Calculated properties

CoNi3Pt(11-20) surface (space group R3m), 7.7 Å film
functional: MVS
vacuum work function: 4.41 eV

LaPtAuSi2, (100) film, about 11 Å thick (on the ordered crystal's own axes)
functional: HISS+SOC
vacuum work function: 4.26 eV